Simulation summary

an isolated pair of neutral Ne and Sc atoms, lowest electronic state found by scalar-relativistic r²SCAN => E(HOMO) at a distance of 1.5 Å -3.25 eV, E(HOMO) at a distance of 1.6 Å -3.33 eV, E(HOMO) at a distance of 1.8 Å -3.48 eV, E(HOMO) at a distance of 2 Å -3.51 eV, E(HOMO) at a distance of 2.2 Å -3.33 eV, E(HOMO) at a distance of 2.4 Å -3.45 eV
α-Al2O3 in R-3c, N on O's site next to N on O's site, charge +2, spin 1, about C1 symmetry, nucleus: Al with 5 O at 1.84 to 1.97 Å and 1 N at 2.05 Å, 2.05 Å from the atom with the most spin by DD-PBE0 on HSE06 geometries (remark: the isotropic part lacks core polarization) => isotropic hyperfine parameter a for ²⁷Al 20.4 MHz, b(²⁷Al) = (A_∥ − A_iso)/2 3.75 MHz
V5P3 in P63/mcm by rev-vdW-DF2 (remark: not checked against measurements) => enthalpy of formation at 298 K from solid V and black phosphorus (harmonic approximation) -0.797 eV atom⁻¹
tetragonal Re-Al compound Re2Al in No. 139, Re self-interstitial by RPBE (remark: not checked against measurements) => effective defect formation energy in the stoichiometric compound at 300 °C 7.65 eV
HBr adsorbed on the clean InP(110) surface, coverage 0.68 per nm², intact by r²SCAN+rVV10 (remark: this method missed its lab check; at best metastable, as a reacted form is lower in r2SCAN+rVV10) => ΔE_ads (negative means binding) -0.43 eV
Si(001) 2×1 surface with the first layer replaced by Ge, without co-adsorbates, reaction BH* → B* + H* (decomposition of an adsorbed fragment; the group's H moves to a surface Ge atom that is two bonds from its site) bridging the two atoms of one dimer (Ge and Ge), 2.36 nm² cell by r²SCAN+rVV10 (remark: other bonds change too) => ΔZPE of reaction -0.04 eV
hydroxylated wurtzite ZnO(0001) with 5.6 bridging OH/nm², reaction O-ZnEt* + O3 → O-Zn(CH2CH2-OOOH)* (oxidant's insertion; following O-H* + ZnEt2 → O-ZnEt* + C2H6; the grafted Zn is bonded to one O and one OH of the surface), 1.08 nm² cell by RPBE//r²SCAN+rVV10 (remark: not checked against measurements; a higher saddle may lie on the way; a spin crossing wasn't calculated; an electron probably moves on adsorption; its electronic state is in doubt; one determinant describes ozone poorly; the polar slab has an unscreened field; the surface has already gained unpaired spins) => ΔE‡ (from the adsorbed state) 0.62 eV
amorphous phase of InGaZnO4 (270 K/ps quench), O atom (bonded to 1 In, 1 Ga and 2 Zn; to 1 In, 1 Ga and 1 Zn without the defect; 2.92 Å from the defect) at an O vacancy (charge 0; the missing O was bonded to 1 In, 1 Ga and 2 Zn; nearest metals Ga at 1.5 Å, Zn at 1.8 Å, In at 2.3 Å, Zn at 2.6 Å and Ga at 3.4 Å) by LAK on r²SCAN geometries (remark: such values missed their lab check; a learned potential made the glass; the structure isn't a minimum in HSE06; includes a lasting rearrangement of the glass) => ¹⁷O quadrupole coupling constant (C_Q) -1.66 MHz
monolayer MoS2 with 1.4 S per nm² replaced by F, reaction S(surface) + 1/2 F2(g) → F(surface) + 1/2 S2(g), 1.40 nm² cell by HSE06//r²SCAN+rVV10 (remark: not checked against measurements) => mean differential reaction energy over the range from zero to this coverage 0.25 eV
Si3H8* → SiH3SiH2SiH2* + H* on Ni/Si-terminated NiSi(111) by RPBE//rev-vdW-DF2 (remark: not checked against measurements) => ΔE of reaction with adsorbates at infinite separation -1.12 eV
Si(SiH3)F2 → Si(SiH3)F + F (gas phase) by B2GP-PLYP-D3(BJ)//ωB97X-D3(BJ) (remark: not checked against measurements) => ΔE_diss(0 K) 5.44 eV
surface reaction H2O(ads) + I(ads) → HI(ads) + OH(ads) on the Si-terminated (011) surface of MnP-type RhSi (lattice parameters b < a < c) by harmonic transition-state theory on r²SCAN+rVV10//rev-vdW-DF2 (remark: the same calculation in rev-vdW-DF2 missed its lab check on barriers; a lower minimum lies just before the saddle; the saddle is mainly another motion than the bond's breaking) => log₁₀(k_1/s⁻¹), forward step, per site with θ = 1 for each adsorbed reactant, T = 200 °C 8.0, log₁₀(k_1/s⁻¹), forward step, per site with θ = 1 for each adsorbed reactant, T = 300 °C 8.7, log₁₀(k_1/s⁻¹), forward step, per site with θ = 1 for each adsorbed reactant, T = 400 °C 9.3
surface reaction NH_ad → H_ad + N_ad on Rh(111) in the presence of 7.9 coadsorbed NH per nm², 1.01 nm² cell by harmonic transition-state theory on RPBE//rev-vdW-DF2 (remark: the layer rearranges into a higher form than its reference, and a lower one may exist) => log10 of the forward rate constant in s⁻¹ at 200 °C 2.3, log10 of the forward rate constant in s⁻¹ at 300 °C 4.3, log10 of the forward rate constant in s⁻¹ at 400 °C 5.7, log10 of the site-normalized backward rate constant in s⁻¹ at unit coverages, 300 °C 6.3
process e⁻ + Mo(O2CH)3 → Mo(O2CH)2 + O2CH⁻ (dissociative attachment, gas phase) by B2GP-PLYP-D3(BJ)//ωB97X-D3(BJ) (remark: not checked against measurements) => reaction threshold energy from thermochemistry at 0 K 0.67 eV
amorphous phase of In-Ga-Zn-O with 5:1:3 cation stoichiometry, nearest metal to an H on metal at an O vacancy holding one H (charge +1) by HSE06 ΔSCF on r²SCAN geometries (remark: not checked against measurements; a learned potential made the glass) => intersite spread in the chemical shift of the Ga 2p photoelectron binding energy (1σ, restricted to the 4 sites where that atom is Ga) 0.28 eV
2×1-reconstructed Si(100) slab with both atoms of every dimer singly Cl-terminated, surface Si atom (bonded to 3 Si, and to O of the adsorbate; 1.9 Å below the adsorbate-free surface's top heavy atom; one of 2 alike) beside reacted Hf(OMe)4 (turned into C4H12Cl2HfO4 (with Cl2 from the slab, on Si)), coverage 0.85 per nm² by r²SCAN ΔSCF on r²SCAN+rVV10 geometries (remark: its lab check passed, but had no case like this; other products may be lower) => Si 2p3/2 binding energy (referenced to the vacuum level of the adsorbate-free surface, calibrated to one measured line) 105.93 eV, Si 2p3/2 core-level shift with respect to the substrate line 1.01 eV, initial-state term of ΔE_B(Si 2p3/2) relative to the substrate line 0.72 eV, Si 2p3/2 final-state shift vs. the substrate line 0.29 eV
SiF3-NH2 + H3PO4 reaction in water (Si–N bond breaking, silicon nitride cluster model), 3 further explicit waters, etchant at 1 mol/L, associative path by ωB97M-V/SMD//B3LYP-D4 (remark: this method missed its lab check) => Gibbs free energy of the product complex relative to the separated reactants at 25 °C -73.0 kJ mol⁻¹
bare Ru(0001), Ru atom (in C9H9O3Ru; bonded to 7 C) of the adsorbed product of the step Ru(dmbd)(CO)3 → C9H9O3Ru* + H* (Ru(dmbd)(CO)3 dissociates at a C-H bond of one of the diene's methyls; dmbd = 2,3-dimethylbutadiene), coverage 0.99 per nm² by r²SCAN on r²SCAN+rVV10 geometries (remark: the product may have lower forms; a charge-transfer final state, so the main line may lie higher) => QTAIM charge of Ru in the presence of the core hole, including the hole's charge 0.35 e, Bader electrons gained by the adsorbate upon core-hole creation (overestimates the charge transfer) 0.83
dissociation of adsorbed CH3C(CH2)NC into adsorbed CH3C(CH)NC and H on Ni(111) by rev-vdW-DF2 (remark: not checked against measurements) => ΔE of reaction with adsorbates at infinite separation -0.11 eV
gas-phase reaction Ga(C5Me5) → Ga + C5Me5 by a collision-limit estimate on r²SCAN-D4//PBE0-D3(BJ) (remark: not checked against measurements) => log10 of the upper limit to the high-pressure-limit rate constant (s⁻¹) at 200 °C -16.7, log10 of the upper limit to the high-pressure-limit rate constant (s⁻¹) at 300 °C -10.6, log10 of the upper limit to the high-pressure-limit rate constant (s⁻¹) at 400 °C -6.4
CH3 adsorbed on Ru/Si-terminated CsCl-type RuSi(110), 0.97 nm² cell by rev-vdW-DF2 => work function Φ at 7.2 nm⁻² 4.73 eV, mean Bader charge per adsorbate at 7.2 per nm² -0.34 e, work function Φ at 8.2 nm⁻² 4.51 eV, mean Bader charge per adsorbate at 8.2 per nm² -0.44 e, work function Φ at 9.3 nm⁻² 4.19 eV, mean Bader charge per adsorbate at 9.3 per nm² -0.56 e
monoclinic HfZrO4 (HZO) in No. 7, Au-on-Hf substitution, polar orthorhombic phase, Hf and Zr in alternate (001) planes, charge -3, atom: O with 2 Zr at 2.05 to 2.17 Å and 1 Hf at 2.07 Å, 2.4 Å from the defect by r²SCAN ΔSCF (remark: such values missed their lab check) => O 1s binding energy shift with respect to the corresponding site in the pristine bulk -1.13 eV, ΔE_B(O 1s) relative to the perfect-crystal O site average -0.91 eV, initial-state term of ΔE_B(O 1s) (defective minus perfect crystal, same site) -1.06 eV, final-state term of the O 1s CLS (referenced to the equivalent site in the defect-free bulk) -0.07 eV
near-interfacial V_O in an amorphous HfO2/In3GaZn2O8 bilayer, both layers amorphous, 5.0 Å into the amorphous In3GaZn2O8 from interface 1, at a site bonded to 3 Ga + 1 Zn, Fermi level at the VBM of amorphous In3GaZn2O8, against O2 molecules by r2SCAN (remark: one site in one model; not checked against measurements) => ΔE_f, charge state 0 3.96 eV
aqueous cleavage of the Si-O bond of Si(OH)2-O in the ring Si(OH)2O(Si(OH)2O) (a cluster model of strained SiO2) by OH⁻, 3 further explicit waters, etchant at 1 mol/L, an alternative to the lowest path found, associative path by r²SCAN-D4/SMD//B3LYP-D4 (remark: this method missed its lab check) => effective activation Gibbs energy at 25 °C (maximum rise above the lowest preceding minimum, reactants included) 35.8 kJ mol⁻¹